Calculated properties

Compound & Symmetry & Case & Theory & Remark & Result \\
\hline
alpha-germanium & - & Mg$_{Ge}$ center, experimental lattice parameters, q = -1, S = 1/2, approximately Cs symmetry & DD-PBE0 on HSE06 geometries & not fully relaxed; probably depends on the cell's size; sensitive to the k-mesh & combined contribution of all germanium atoms to the net spin magnetisation 0.94 electrons; combined contribution of all magnesium atoms to the net spin magnetisation 0.06 electrons \\
hexagonal lanthanum sesquioxide & P$\bar{3}$m1 & Ge$_{La}$–N$_{O}$ complex, net charge +3, electron spin 1/2, host O site with 4 bonds to La averaging 2.39 Å, symmetry close to C1 & DD-PBE0 on HSE06 geometries & - & combined contribution of all germanium atoms to the net spin magnetisation 0.00 electrons; combined contribution of all lanthanum atoms to the net spin magnetisation 0.01 electrons; combined contribution of all nitrogen atoms to the net spin magnetisation 0.63 electrons; combined contribution of all oxygen atoms to the net spin magnetisation 0.35 electrons \\
rutile germanium(IV) oxide & - & Ni$_{Ge}$ center, charge -1, spin 1/2, about D2h symmetry & HSE06 & - & combined contribution of all germanium atoms to the net spin magnetisation 0.01 electrons; combined contribution of all nickel atoms to the net spin magnetisation 0.90 electrons; combined contribution of all oxygen atoms to the net spin magnetisation 0.09 electrons \\